With r2SCAN meta-GGA, we obtain for IrLi$_{2}$MoO$_{6}$ (space group R3, no. 146) a magnetic moment per atom of 0.10 Bohr magnetons per atom. With DFT (PBE), we obtain for As$_{5}$Lu$_{4}$Ni$_{9}$ (space group R$\bar{3}$m, no. 166) a magnetic moment per atom of 0.00 Bohr magnetons per atom. With PBE+D3(BJ), we obtain for NbMo2ReS8 (space group P-6m2) (-1% biaxial strain in the (0001) plane) a magnetic moment per atom of 0.04 Bohr magnetons per atom. With PBE+U, we obtain for CGeO$_{5}$V (space group P3$_{1}$, no. 144) a magnetic moment per atom of 0.12 Bohr magnetons per atom. Calculations on Be$_{12}$V (space group I4/mmm, no. 139) with DFT-LDA yield a magnetic moment per atom of 0.00 Bohr magnetons per atom. With DFT (PBE), we obtain for MnFe3B4 (space group Pm) a magnetic moment per atom of 0.68 Bohr magnetons per atom. Calculations on Fe8Co7Ni (space group P4/mmm) (-0.5% biaxial strain in the (001) plane) with DFT (PBE) yield a magnetic moment per atom of 2.23 Bohr magnetons per atom. Calculations on TlNiSnO4 (space group P-3m1) with r2SCAN meta-GGA yield a magnetic moment per atom of 0.00 Bohr magnetons per atom. Calculations on CLiMnO$_{4}$ (space group Pnma, no. 62) with r2SCAN meta-GGA yield a magnetic moment per atom of 0.00 Bohr magnetons per atom. With DFT (PBE), we obtain for ordered FeSn$_{0.25}$Si$_{0.75}$ (space group R3, no. 146) (-0.5% [0001] uniaxial strain) a magnetic moment per atom of 0.51 Bohr magnetons per atom. Calculations on CoMnTe$_{2}$ (space group Pmma, no. 51) ((001)-plane biaxial strain: -3%, cell clamped out of plane) with DFT (PBEsol) yield a magnetic moment per atom of 0.47 Bohr magnetons per atom. In experiments on unstrained Co0.25Ni0.75 (alloy, Fm-3m), the saturation moment per atom is 0.89 μB. Calculations on CoNi3 (space group R-3m) (-1.5% uniaxial strain along [0001]) with r2SCAN meta-GGA yield a magnetic moment per atom of 0.98 Bohr magnetons per atom. Calculations on B2 NiMn (space group Pm-3m) with DFT (PBEsol) yield a magnetic moment per atom of 2.16 Bohr magnetons per atom. Calculations on AlAs$_{3}$Mn$_{2}$ (space group P$\bar{6}$m2, no. 187) (pressure: 6 GPa) with DFT (PBEsol) (remark: doubtful: the run may have ended in a false, metastable or unconverged electronic or spin state) yield a magnetic moment per atom of 0.85 Bohr magnetons per atom. Calculations on LuFe6Ge3Si3 (space group P-6m2) with vdW-DF-C09 yield a magnetic moment per atom of 0.51 Bohr magnetons per atom. Calculations on O$_{4}$SnV (space group Cmmm, no. 65) with DFT (PBEsol) yield a magnetic moment per atom of 0.17 Bohr magnetons per atom. Calculations on CoNbO$_{6}$Sc$_{2}$ (space group C2/m, no. 12) with DFT (PBE) yield a magnetic moment per atom of 0.20 Bohr magnetons per atom. With AM05, we obtain for CrN$_{2}$Na (space group I$\bar{4}$2d, no. 122) (under biaxial strain of -0.8% in the (001) plane) a magnetic moment per atom of 0.18 Bohr magnetons per atom. Calculations on Mn$_{2}$SnV (space group Fm$\bar{3}$m, no. 225) with r2SCAN meta-GGA (remark: doubtful) yield a magnetic moment per atom of 1.25 Bohr magnetons per atom. In the lab, unstrained MnNi3 (phase not stated) shows a saturation moment per atom of 1.02 μB. Calculations on MnNi$_{3}$ (space group Pm$\bar{3}$m, no. 221) (using the MnPt$_{3}$ cell parameters) with DFT-LDA yield a magnetic moment per atom of 1.37 Bohr magnetons per atom. Calculations on orthorhombic lanthanum manganite (under biaxial strain of +1.6% in the (001) plane) with r2SCAN meta-GGA yield a magnetic moment per atom of 0.80 Bohr magnetons per atom. With r²SCAN+rVV10, we obtain for CrMo$_{2}$N$_{6}$W$_{3}$ (space group C2/m, no. 12) (under biaxial strain of -1.2% in the (001) plane) a magnetic moment per atom of 0.03 Bohr magnetons per atom. With HSE06 hybrid DFT, we obtain for Sr2TiRuO6 (space group P4/mmm) (at 4.5 GPa) a magnetic moment per atom of 0.20 Bohr magnetons per atom. Calculations on SnReS3Se (space group P3m1) with MS2 yield a magnetic moment per atom of 0.19 Bohr magnetons per atom.